DFT results

We ran r2SCAN on PBEsol geometries on Ge randomly substituted for Si in cubic CoSi2 in Fm-3m (12.1 per 100 lattice sites, or 18% of the Si sites) and found that its rough share of the projected density of states at the Fermi level (on Co) is 77 %, its rough share of the projected density of states at the Fermi level (on Si) is 17 % and its rough share of the projected density of states at the Fermi level (on Ge) is 7 %.

We ran RPBE//rev-vdW-DF2 on Al(N(CH3)2)(C2H5)2/Al3Ta(110) (Al-terminated) (remark: the same calculation in rev-vdW-DF2 missed its lab check; some starts fell apart, so it may be short-lived) and found that its adsorption energy (negative if bound) is -0.55 eV and its formation energy (against Al(s), CH4(g), NH3(g) and H2(g)) is 4.78 eV.

When the dissociation of adsorbed CH3NCH2 into adsorbed CH3NCH and H on the Al/Ni-terminated NiAl(110) surface is calculated with rev-vdW-DF2, the C-H distance in the transition state (breaking bond) is 1.61 Å, the magnitude of the transition state's imaginary frequency (rigid slab) is 753 cm-1, the net Bader charge on the adsorbate in the transition state is -1.16 e and the zero-point correction to the forward barrier is -0.14 eV.

We ran ωB97M-V//ωB97X-D3(BJ) on the gas-phase reaction CHClI⁻ → CHI⁻ + Cl (remark: not checked against measurements) and found that its dissociation energy at 0 K is 3.70 eV.

When a C atom (in C4H10AlO; bonded to 3 H and C; one of 2 alike) of reacted AlMe2(OiPr) (split into C4H10AlO (on Si) and CH3 (on Si)) on bare Si(100), with buckled dimers (p(2×2)) (coverage 0.85 per nm²) is calculated with r2SCAN+rVV10 (remark: other products may be lower), the bond length C-H is 1.09 Å, the bond length C-C is 1.51 Å and the height above the adsorbate-free surface's top heavy atom is 2.4 Å.

We ran RPBE//rev-vdW-DF2 on the reaction W(CH3)5* → W(CH3)4* + CH3* on Si-terminated tetragonal WSi2(112) (remark: further bonds break past the saddle; the top lies below the separated reactants or products) and found that its activation barrier from the adsorbed reactant is -0.07 eV.

When Os substituting for Si in alpha-quartz O2Si (in its lowest form at each charge) is calculated with DFT-HSE06 (remark: the supercell may bias an open shell's anisotropy; not checked against measurements), the lowest principal value of the elastic dipole (positive if it expands the crystal) (charge -1, Fermi level at the valence band top) is -8.6 eV, the middle principal value of the elastic dipole (positive if it expands the crystal) (charge -1, Fermi level at the valence band top) is 8.2 eV and the highest principal value of the elastic dipole (positive if it expands the crystal) (charge -1, Fermi level at the valence band top) is 10.5 eV.

We ran DFT (LDA) on the Ruddlesden-Popper phase Sr2TiO4 with 2 Zr substituted for Ti in a cell of 4 formula units (lowest arrangement found, stress-free, space group P21/c, the ideal Ruddlesden-Popper cell's axes a ≤ b, single domain at 0 K and fixed strain) (remark: the same calculation in r2SCAN+rVV10 missed its lab check) and found that its permittivity between fields of ±1 MV/cm (along b) is 36.2, its polarization induced by 1 MV/cm (along b) is 3.12 μC/cm² and its energy density stored at 1 MV/cm (along b) is 1.56 J/cm³.

We ran HSE06 ΔSCF on r2SCAN geometries on a metal with a share of the trapped electrons at interstitial H (charge -1; with two electrons trapped on metals) in amorphous In-Ga-Zn oxide (In:Ga:Zn = 2:1:1) (remark: not checked against measurements; a learned potential made the glass; without the cell's charged background, about 0.2 eV higher per unit of positive charge; most sites may ionize in a larger cell; some sites aren't minima in HSE06; most sites include a lasting rearrangement of the glass; most sites are probably less stable than at charge +1) and found that its core-level In 3d binding-energy shift (relative to its element's mean in the defect-free film, mean over 36 sites where that is In) is -0.42 eV, its core-level In 3d binding-energy shift (relative to its element's mean in the defect-free film, lowest of 36 sites where that is In) is -1.13 eV, its core-level In 3d binding-energy shift (relative to its element's mean in the defect-free film, highest of 36 sites where that is In) is 0.18 eV, its core-level In 3d binding-energy shift (relative to its element's mean in the defect-free film, mean over the 9 sites where it's bonded to 3 O) is -0.35 eV, its core-level In 3d binding-energy shift (relative to its element's mean in the defect-free film, mean over the 20 sites where it's bonded to 4 O) is -0.41 eV and its core-level In 3d binding-energy shift (relative to its element's mean in the defect-free film, mean over the 7 sites where it's bonded to 5 O) is -0.55 eV.

We ran DFT-r2SCAN on Ga substituting for Si paired with a missing Si atom in zinc-blende Si0.5Ge0.5 in F-43m (an ordered alloy, in its lowest form at each charge) (remark: not checked against measurements) and found that its relaxation volume (charge 0) is -8.7 Å³, its slope of the formation energy with tensile biaxial strain in the (001) plane (charge 0, minimum over orientations) is 22 meV/%, its slope of the formation energy with tensile biaxial strain in the (001) plane (charge 0, maximum over orientations) is 132 meV/%, its slope of the formation energy with tensile strain under uniaxial stress along [110] (charge 0, minimum over orientations) is -15 meV/% and its slope of the formation energy with tensile strain under uniaxial stress along [110] (charge 0, maximum over orientations) is 113 meV/%.

We ran LAK on r2SCAN geometries on an O atom (bonded to 3 In at 2.05 to 2.18 Å) in non-crystalline In–Ga–Zn oxide with [In]:[Ga]:[Zn] = 4:1:1 (defect-free, quenched sample 3) (remark: such values missed their lab check; a learned potential made the glass) and found that its quadrupole coupling C_Q of ¹⁷O is 3.12 MHz.

When O2 on Al/Sc-terminated Al3Sc(111) is calculated with detailed balance with unit sticking on rev-vdW-DF2 (remark: this method missed its lab check on binding energies; some starts fell apart, so it may be short-lived), the log10 of the desorption rate constant in s⁻¹ (200 °C) is -22.6, the log10 of the desorption rate constant in s⁻¹ (300 °C) is -15.9 and the log10 of the desorption rate constant in s⁻¹ (400 °C) is -11.1.

We ran CCSD(T)//ωB97X-D3(BJ) on gaseous AlH3(NHMe2) (name: (dimethylamine)trihydridoaluminium) (remark: not checked against measurements) and found that its vertical ionization energy is 9.95 eV and its adiabatic ionization energy is 8.75 eV.

When the reaction PhCOOH → C7H5O2* + H* (by O-H scission, opening one of the surface's Si-N bonds; PhCOOH = benzoic acid) on amorphous Si3N4 with 4.3×10¹⁴ cm⁻² NH2 and 4.3×10¹⁴ cm⁻² NH (1.16 nm² cell) is calculated with rev-vdW-DF2//r2SCAN+rVV10 (remark: not checked against measurements; its edge-sharing tetrahedra may be unusually reactive; one patch of a glass that a learned potential made; the slab has a lower form), the reaction energy (from the separated reactants to the adsorbed products) is -1.24 eV.

When an O atom (neighbours Ga at 1.85 Å (which has 5 O), In at 2.10 Å (5 O), In at 2.15 Å (6 O), Zn at 2.38 Å (5 O)) in amorphous In-Ga-Zn oxide (In:Ga:Zn = 1:1:2) (defect-free, quenched sample 5) is calculated with LAK ΔSCF on r2SCAN geometries (remark: not checked against measurements; a learned potential made the glass), the core-level O 1s binding-energy shift (relative to its element's mean in the defect-free film) is -0.15 eV.

We ran PBE0-D3(BJ) on the gas-phase reaction GeH4 → GeH2 + H2 (remark: not checked against measurements) and found that its reaction enthalpy at 298 K is 171.8 kJ/mol and its reaction entropy at 298 K and 1 bar is 134 J/(mol K).

We ran r2SCAN on HSE06 geometries on N on O's site in anatase TiO2 in I41/amd (charge +2, spin 1/2, about Cs symmetry, nucleus: Ti with 5 O at 1.84 to 2.09 Å and 1 N at 1.97 Å, 1.97 Å from the atom with the most spin) (remark: this charge is never the stable one) and found that its quadrupole coupling eQVzz/h of ⁴⁷Ti is 31.5 MHz and its net spin on the atom (in its Voronoi cell) is -0.023 electrons.

When the gas-phase reaction Fe(guan)2 → Fe(guan) + guan (guan: N,N'-diisopropyl-2-dimethylamidoguanidinato) is calculated with PBE0-D3(BJ), the shortest Fe-N distance to the leaving ligand in the reactant is 2.039 Å, the longest Fe-N distance to the leaving ligand in the reactant is 2.048 Å, the total Wiberg-Mayer bond order to the leaving ligand is 0.68, the Bader charge on the leaving ligand in the reactant is -0.64 e and the electronic dissociation energy to unrelaxed fragments is 479 kJ/mol.

We ran DFT-HSE06 on self-trapped holes (a peroxide at charge +2) in amorphous InGaZnO4 of low density (5.53 g/cm³) (on atoms within a few Å of an O site at the top of the valence band, originally bonded to Ga at 1.83 Å, Zn at 1.90 Å, Zn at 1.91 Å, Fermi level at the conduction band minimum, against the perfect film) (remark: a learned potential made the glass; not checked against measurements, and a related check on crystals missed; a single hole may be bound too weakly; one site in one model) and found that its formation energy (charge +1) is 2.19 eV.

When the dissociation of adsorbed NH3 into adsorbed NH2 and H on the Co/Si-terminated CoSi(100) surface is calculated with harmonic transition-state theory on RPBE//rev-vdW-DF2, the log10 of the forward rate constant in s⁻¹ (200 °C) is 0.0, the log10 of the forward rate constant in s⁻¹ (300 °C) is 2.2, the log10 of the forward rate constant in s⁻¹ (400 °C) is 3.7, the log10 of the backward rate constant in s⁻¹ (300 °C, per site at unit coverages) is 2.8 and the log10 of the reaction probability per collision from the gas (300 °C) is -7.7.

When gaseous In(SMe) (name: (methanethiolato)indium) is calculated with ωB97M-V//ωB97X-D3(BJ) (remark: not checked against measurements), the adiabatic electron affinity is 0.45 eV.

We ran harmonic transition-state theory on r2SCAN+rVV10//rev-vdW-DF2 on the reaction CNH2* → NH2* + C* on Ru/Si-terminated CsCl-type RuSi(110) (remark: the same calculation in rev-vdW-DF2 missed its lab check on barriers; the surface itself rearranges; a lower minimum than the products' lies just after the saddle) and found that its log10 of the backward rate constant in s⁻¹ (300 °C, per site at unit coverages) is 3.6.

We ran scalar-relativistic Hartree-Fock on the Rb–Ru pair (neutral atoms, isolated) (lowest electronic state found, spin-unrestricted) (remark: unlike r2SCAN's) and found that its net number of unpaired spins (0.35 Å apart) is 3 and its net number of unpaired spins (2 Å apart) is 3.

We ran DFT-PBEsol on a Σ = 13 (510) symmetrical tilt boundary about [001] in b.c.c. molybdenum (remark: the same calculation in r2SCAN missed its lab check) and found that its grain boundary energy is 1.903 J/m².